Computed values

The reaction N-H* + HfCl4 → N-HfCl3* + HCl at a full inhibitor layer of (3-aminopropyl)triethoxysilane (bound by APTES → SiC9H22NO3* + H*; 1.7 per nm²) on amorphous Si3N4 film surface with NH2 and NH site densities of 4.3 and 4.3 nm⁻², respectively (1.16 nm² cell) was studied in r2SCAN+rVV10 (remark: one patch of a glass that a learned potential made; the reference layer relaxed to a lower form; the slab has a lower form), where its Bader charge of the reacting H atom at the transition state equals 0.31 e, its Bader charge of the reacting Hf atom at the transition state equals 2.48 e and its Bader charge of the reacting Cl atom at the transition state equals -0.33 e. Tris(dimethylamino)silane adsorbed on a full inhibitor layer of aniline (bound by aniline → C6H6N* + ½ H2; 2.7 per nm²), less one molecule per cell, on bare W(110) (1.48 nm² cell) was studied in optB88-vdW//r2SCAN+rVV10 (remark: not checked against measurements), where its molecular adsorption energy (negative if bound) equals -1.18 eV.